DFT results

We ran r²SCAN on Y2FeC4 (space group Ibam) and found that its field gradient Vzz (Y) is 4.71 ×10²¹ V/m², its field gradient's asymmetry (Y) is 0.11, its field gradient Vzz (Fe) is -7.54 ×10²¹ V/m² and its field gradient's asymmetry (Fe) is 0.31.
When FrNaPbF6 (space group P312) is calculated with r²SCAN, the field gradient Vzz (Fr) is -13.3 ×10²¹ V/m², the field gradient's asymmetry (Fr) is 0.00, the field gradient Vzz (Na) is 0.38 ×10²¹ V/m², the field gradient's asymmetry (Na) is 0.00, the quadrupole coupling size (Na) is 0.957 MHz and the highest NQR line (Na) is 0.478 MHz.
When C4H14CoN2O6P2 (space group C2/c) is calculated with r2SCAN+rVV10, the field gradient Vzz (N) is -3.68 ×10²¹ V/m², the field gradient's asymmetry (N) is 0.92, the quadrupole coupling size (N) is 1.82 MHz, the highest NQR line (N) is 1.78 MHz, the field gradient Vzz (Co) is 1.27 ×10²¹ V/m² and the field gradient's asymmetry (Co) is 0.44.
When MgRu2P2 (space group I4/mmm) is calculated with r²SCAN, the field gradient Vzz (Mg) is -0.76 ×10²¹ V/m², the field gradient's asymmetry (Mg) is 0.00, the quadrupole coupling size (Mg) is 3.68 MHz, the highest NQR line (Mg) is 1.10 MHz, the field gradient Vzz (Ru) is -0.09 ×10²¹ V/m² and the field gradient's asymmetry (Ru) is 0.00.
When RbAgZnSe2 (space group Cmme) is calculated with r2SCAN+rVV10, the field gradient Vzz (Zn) is 1.41 ×10²¹ V/m², the field gradient's asymmetry (Zn) is 0.87, the quadrupole coupling size (Zn) is 4.17 MHz, the highest NQR line (Zn) is 1.13 MHz, the field gradient Vzz (Se) is 6.25 ×10²¹ V/m² and the field gradient's asymmetry (Se) is 0.71.
We ran r²SCAN on YbReN3 (space group C2/c) and found that its field gradient Vzz (Re) is 11.9 ×10²¹ V/m², its field gradient's asymmetry (Re) is 0.52, its quadrupole coupling size (Re) is 558 MHz and its highest NQR line (Re) is 160 MHz.
When Mg3In6Ga2 (space group I4/mmm) is calculated with r²SCAN, the field gradient Vzz (Ga) is -2.26 ×10²¹ V/m², the field gradient's asymmetry (Ga) is 0.00, the quadrupole coupling size (Ga) is 9.35 MHz and the highest NQR line (Ga) is 4.67 MHz.
We ran r²SCAN on CaZr(BO3)2 (space group R-3) and found that its field gradient Vzz (O) is -5.43 ×10²¹ V/m², its field gradient's asymmetry (O) is 1, its quadrupole coupling size (O) is 3.36 MHz and its highest NQR line (O) is 0.889 MHz.
When Y3AgIn3Ge2 (space group P-62m) is calculated with r²SCAN, the field gradient Vzz (Y) is 1.79 ×10²¹ V/m², the field gradient's asymmetry (Y) is 0.02, the field gradient Vzz (Ag) is -4.12 ×10²¹ V/m², the field gradient's asymmetry (Ag) is 0.00, the field gradient Vzz (In) is -7.21 ×10²¹ V/m² and the field gradient's asymmetry (In) is 0.23.
When Na2LiPbBr5 (space group Cmc2_1) is calculated with r2SCAN+rVV10, the field gradient Vzz (Li) is 0.053 ×10²¹ V/m², the field gradient's asymmetry (Li) is 0.68, the quadrupole coupling size (Li) is 0.051 MHz, the highest NQR line (Li) is 0.027 MHz, the field gradient Vzz (Pb) is 3.49 ×10²¹ V/m² and the field gradient's asymmetry (Pb) is 0.04.
When Pd5Cu2Ga (space group Pbam) is calculated with r²SCAN, the field gradient Vzz (Cu) is -0.88 ×10²¹ V/m², the field gradient's asymmetry (Cu) is 0.84, the quadrupole coupling size (Cu) is 4.66 MHz, the highest NQR line (Cu) is 2.59 MHz, the field gradient Vzz (Ga) is 3.58 ×10²¹ V/m² and the field gradient's asymmetry (Ga) is 0.47.
When CrGeS3 (space group P2_1/m) is calculated with r2SCAN+rVV10, the field gradient Vzz (Cr) is 1.34 ×10²¹ V/m², the field gradient's asymmetry (Cr) is 0.16, the quadrupole coupling size (Cr) is 4.86 MHz, the highest NQR line (Cr) is 2.44 MHz, the field gradient Vzz (Ge) is -2.83 ×10²¹ V/m² and the field gradient's asymmetry (Ge) is 0.50.
When C8H14O12Sr2 (space group P2_1/c) is calculated with r2SCAN+rVV10, the field gradient Vzz (Sr) is -4.33 ×10²¹ V/m², the field gradient's asymmetry (Sr) is 0.60, the quadrupole coupling size (Sr) is 31.9 MHz and the highest NQR line (Sr) is 5.17 MHz.
When SrGe(BO3)2 (space group R-3) is calculated with r²SCAN, the field gradient Vzz (Sr) is -6.21 ×10²¹ V/m², the field gradient's asymmetry (Sr) is 0.00, the quadrupole coupling size (Sr) is 45.8 MHz, the highest NQR line (Sr) is 7.63 MHz, the field gradient Vzz (Ge) is 0.74 ×10²¹ V/m² and the field gradient's asymmetry (Ge) is 0.00.
When ScSiTe3 (space group P-31m) is calculated with r2SCAN+rVV10, the field gradient Vzz (Sc) is -0.97 ×10²¹ V/m², the field gradient's asymmetry (Sc) is 0.00, the quadrupole coupling size (Sc) is 5.14 MHz, the highest NQR line (Sc) is 1.10 MHz, the field gradient Vzz (Si) is -2.98 ×10²¹ V/m² and the field gradient's asymmetry (Si) is 0.00.
We ran r2SCAN+rVV10 on Eu2SnBr6 (space group R-3m) and found that its field gradient Vzz (Eu) is 4.37 ×10²¹ V/m², its field gradient's asymmetry (Eu) is 0.00, its quadrupole coupling size (Eu) is 95.5 MHz, its highest NQR line (Eu) is 28.6 MHz, its field gradient Vzz (Sn) is 1.89 ×10²¹ V/m² and its field gradient's asymmetry (Sn) is 0.00.
When Ba6NiPdAu2 (space group R3) is calculated with r²SCAN, the field gradient Vzz (Ni) is 0.34 ×10²¹ V/m², the field gradient's asymmetry (Ni) is 0.00, the quadrupole coupling size (Ni) is 1.33 MHz, the highest NQR line (Ni) is 0.666 MHz, the field gradient Vzz (Pd) is -0.18 ×10²¹ V/m² and the field gradient's asymmetry (Pd) is 0.00.
We ran r2SCAN+rVV10 on C12H26Cl2N2O2 (space group P-1) and found that its field gradient Vzz (O) is -16.8 ×10²¹ V/m², its field gradient's asymmetry (O) is 0.89, its quadrupole coupling size (O) is 10.4 MHz, its highest NQR line (O) is 2.80 MHz, its field gradient Vzz (N) is 2.36 ×10²¹ V/m² and its field gradient's asymmetry (N) is 0.97.
We ran r2SCAN+rVV10 on C5H5CoN5O3 (space group P-1) and found that its field gradient Vzz (Co) is -12.9 ×10²¹ V/m², its field gradient's asymmetry (Co) is 0.25, its quadrupole coupling size (Co) is 131 MHz and its highest NQR line (Co) is 27.8 MHz.
When La4FeIn (space group Immm) is calculated with r²SCAN, the field gradient Vzz (Fe) is -2.21 ×10²¹ V/m², the field gradient's asymmetry (Fe) is 0.86, the field gradient Vzz (In) is -3.36 ×10²¹ V/m², the field gradient's asymmetry (In) is 0.12, the quadrupole coupling size (In) is 62.7 MHz and the highest NQR line (In) is 10.4 MHz.
We ran r²SCAN on ZrTaPd4 (space group Cmmm) and found that its field gradient Vzz (Zr) is 2.20 ×10²¹ V/m², its field gradient's asymmetry (Zr) is 0.37, its quadrupole coupling size (Zr) is 9.35 MHz, its highest NQR line (Zr) is 2.73 MHz, its field gradient Vzz (Ta) is 2.07 ×10²¹ V/m² and its field gradient's asymmetry (Ta) is 0.80.
We ran r²SCAN on LaPd3Ga (space group Imma) and found that its field gradient Vzz (La) is -1.37 ×10²¹ V/m², its field gradient's asymmetry (La) is 0.90, its quadrupole coupling size (La) is 6.85 MHz, its highest NQR line (La) is 1.34 MHz, its field gradient Vzz (Ga) is -9.86 ×10²¹ V/m² and its field gradient's asymmetry (Ga) is 0.13.
We ran r2SCAN+U on BaHo2CuO5 (space group Pnma) and found that its field gradient Vzz (Ba) is 11.5 ×10²¹ V/m², its field gradient's asymmetry (Ba) is 0.06, its quadrupole coupling size (Ba) is 65.5 MHz, its highest NQR line (Ba) is 32.8 MHz, its field gradient Vzz (Cu) is -13.5 ×10²¹ V/m² and its field gradient's asymmetry (Cu) is 0.02.
We ran r²SCAN on LaYPd4Ge2 (space group P-6m2) and found that its field gradient Vzz (La) is -8.73 ×10²¹ V/m², its field gradient's asymmetry (La) is 0.00, its quadrupole coupling size (La) is 43.5 MHz, its highest NQR line (La) is 9.32 MHz, its field gradient Vzz (Y) is -3.46 ×10²¹ V/m² and its field gradient's asymmetry (Y) is 0.00.
We ran r2SCAN+U on LiAc2MoO6 (space group P2_1/c) and found that its field gradient Vzz (Li) is -0.062 ×10²¹ V/m², its field gradient's asymmetry (Li) is 0.90, its quadrupole coupling size (Li) is 0.060 MHz, its highest NQR line (Li) is 0.034 MHz, its field gradient Vzz (Ac) is -20.0 ×10²¹ V/m² and its field gradient's asymmetry (Ac) is 0.41.
We ran r²SCAN on Na3LiH4 (space group Cmmm) and found that its field gradient Vzz (Li) is 0.036 ×10²¹ V/m², its field gradient's asymmetry (Li) is 0.15, its quadrupole coupling size (Li) is 0.035 MHz and its highest NQR line (Li) is 0.018 MHz.
When ThNiAl4Si2 (space group P4/mmm) is calculated with r²SCAN, the field gradient Vzz (Th) is 21.6 ×10²¹ V/m², the field gradient's asymmetry (Th) is 0.00, the quadrupole coupling size (Th) is 1621 MHz, the highest NQR line (Th) is 486 MHz, the field gradient Vzz (Ni) is 3.41 ×10²¹ V/m² and the field gradient's asymmetry (Ni) is 0.00.
We ran r²SCAN on NaY2RuO6 (space group P2_1/c) and found that its field gradient Vzz (Na) is -0.68 ×10²¹ V/m², its field gradient's asymmetry (Na) is 0.70, its quadrupole coupling size (Na) is 1.72 MHz, its highest NQR line (Na) is 0.927 MHz, its field gradient Vzz (Y) is -9.91 ×10²¹ V/m² and its field gradient's asymmetry (Y) is 0.92.
We ran r²SCAN on Y3PdPt2Sn3 (space group P-62m) and found that its field gradient Vzz (Y) is 4.12 ×10²¹ V/m², its field gradient's asymmetry (Y) is 0.66, its field gradient Vzz (Pd) is 1.13 ×10²¹ V/m², its field gradient's asymmetry (Pd) is 0.00, its quadrupole coupling size (Pd) is 18.1 MHz and its highest NQR line (Pd) is 5.42 MHz.
We ran r²SCAN on Sc3Zr (space group Pmm2) and found that its field gradient Vzz (Zr) is 5.32 ×10²¹ V/m², its field gradient's asymmetry (Zr) is 0.66, its quadrupole coupling size (Zr) is 22.6 MHz and its highest NQR line (Zr) is 6.33 MHz.
When LaPt2GaSi (space group P4/nmm) is calculated with r²SCAN, the field gradient Vzz (La) is 7.50 ×10²¹ V/m², the field gradient's asymmetry (La) is 0.00, the quadrupole coupling size (La) is 37.4 MHz, the highest NQR line (La) is 8.01 MHz, the field gradient Vzz (Ga) is -2.71 ×10²¹ V/m² and the field gradient's asymmetry (Ga) is 0.00.
We ran r²SCAN on Ba2GaAl2 (space group C2/m) and found that its field gradient Vzz (Ga) is 4.92 ×10²¹ V/m², its field gradient's asymmetry (Ga) is 0.61, its quadrupole coupling size (Ga) is 20.4 MHz and its highest NQR line (Ga) is 10.8 MHz.